When Pd₂AuIn in P4/mmm is calculated with r2SCAN, the average volume per atom is 17 A^3/atom.